{"compound": "Ta-Ru compound TaRu3", "space_group": "Pm-3m", "method": "PBEsol", "density of states within about 0.2 eV of the Fermi level [states/eV per atom]": 1.109, "mean Fermi velocity [10⁵ m/s]": 4.753, "shear modulus (Hill average) [GPa]": 149.1, "Young's modulus (Hill average) [GPa]": 384.9, "elastic constant C11 [GPa]": 445.4, "elastic constant C12 [GPa]": 236.5}
{"compound": "Zr", "space_group": "Fm-3m", "method": "r2SCAN", "density of states within about 0.2 eV of the Fermi level [states/eV per atom]": 1.409, "mean Fermi velocity [10⁵ m/s]": 4.995, "Drude plasma energy (mean over directions) [eV]": 6.536, "resistivity times mean free path, ρλ (mean over directions) [10⁻¹⁶ Ω m²]": 6.179}
{"compound": "hafnium molybdenum titanium nitride Hf2MoTiN4", "space_group": "I4/mmm", "method": "rev-vdW-DF2", "density of states within about 0.2 eV of the Fermi level [states/eV per atom]": 0.576}
{"compound": "Ge2SiC", "space_group": "P-4m2", "system": "under uniaxial strain of -3% in the [001] direction", "method": "GFN1-xTB (tight binding)", "density of states within about 0.2 eV of the Fermi level [states/eV per atom]": 0.086, "energy relative to the unstrained cell [meV/atom]": 5.629, "uniaxial stress, positive in tension [GPa]": -3.291}
{"compound": "TiIrNiAl", "space_group": "P4mm", "method": "WC", "density of states within about 0.2 eV of the Fermi level [states/eV per atom]": 0.819, "mean Fermi velocity [10⁵ m/s]": 3.392}
{"compound": "rock-salt NbC", "space_group": "Fm-3m", "method": "PBEsol", "density of states within about 0.2 eV of the Fermi level [states/eV per atom]": 0.359, "mean Fermi velocity [10⁵ m/s]": 8.233, "Drude plasma energy (mean over directions) [eV]": 7.572, "resistivity times mean free path, ρλ (mean over directions) [10⁻¹⁶ Ω m²]": 7.083}
{"compound": "Ag", "space_group": "Fm-3m", "system": "under biaxial strain of -0.75% in the (001) plane", "method": "WC", "remark": "doubtful", "density of states within about 0.2 eV of the Fermi level [states/eV per atom]": 0.263}
{"compound": "hcp Zn", "method": "PBE", "density of states within about 0.2 eV of the Fermi level [states/eV per atom]": 0.200, "mean Fermi velocity [10⁵ m/s]": 13.72}
{"compound": "rock-salt ScSb", "method": "PBEsol", "density of states within about 0.2 eV of the Fermi level [states/eV per atom]": 0.187, "mean Fermi velocity [10⁵ m/s]": 6.856, "shear modulus (Hill average) [GPa]": 37.44, "Young's modulus (Hill average) [GPa]": 95.73, "elastic constant C11 [GPa]": 169.2, "elastic constant C12 [GPa]": 23.39}
{"compound": "β-LiAl", "space_group": "Fd-3m", "system": "P = 15 GPa", "method": "revPBE", "remark": "doubtful", "density of states within about 0.2 eV of the Fermi level [states/eV per atom]": 0.150}
{"compound": "tungsten hafnium silicide WHfSi", "space_group": "I4mm", "method": "AM05", "density of states within about 0.2 eV of the Fermi level [states/eV per atom]": 0.450, "mean Fermi velocity [10⁵ m/s]": 4.347}
{"compound": "silver indium germanide Ag2InGe", "space_group": "P4/mmm", "method": "r2SCAN", "density of states within about 0.2 eV of the Fermi level [states/eV per atom]": 0.324, "mean Fermi velocity [10⁵ m/s]": 11.02, "Drude plasma energy (mean over directions) [eV]": 8.073, "Drude plasma energy (in the basal plane) [eV]": 8.401, "Drude plasma energy (along c) [eV]": 7.375, "resistivity times mean free path, ρλ (mean over directions) [10⁻¹⁶ Ω m²]": 9.499}
{"compound": "NbRu3Al2", "space_group": "P-3m1", "method": "PBE", "density of states within about 0.2 eV of the Fermi level [states/eV per atom]": 0.447}
{"compound": "vanadium niobium carbide VNbC", "space_group": "P3m1", "system": "constrained to the TaNbC lattice", "method": "PBEsol", "density of states within about 0.2 eV of the Fermi level [states/eV per atom]": 0.679, "shear modulus (Hill average) [GPa]": 62.64, "Young's modulus (Hill average) [GPa]": 160.8, "elastic constant C11 [GPa]": 289.9, "elastic constant C12 [GPa]": 69.40, "elastic constant C13 [GPa]": 40.94}
{"compound": "titanium zirconium nitride TiZr2N3", "space_group": "I4/mmm", "system": "constrained to the HfZr2N3 lattice", "method": "r2SCAN", "density of states within about 0.2 eV of the Fermi level [states/eV per atom]": 0.372, "Drude plasma energy (mean over directions) [eV]": 6.705, "Drude plasma energy (in the basal plane) [eV]": 7.735, "Drude plasma energy (along c) [eV]": 3.900, "resistivity times mean free path, ρλ (mean over directions) [10⁻¹⁶ Ω m²]": 8.371, "resistivity times mean free path, ρλ (in the basal plane) [10⁻¹⁶ Ω m²]": 6.492}
{"compound": "LaAlGe", "space_group": "I41md", "system": "at 1 GPa", "method": "PBE", "remark": "doubtful", "density of states within about 0.2 eV of the Fermi level [states/eV per atom]": 0.159}